Simulation summary

Q: What does r²SCAN give for trigonal Ca3SiBr (P3m1)?
A: The volume is 32 Å³ per atom.

Task: estimate the r²SCAN result for LaRuSi2P (I4mm).
Answer: volume 18 Å³ per atom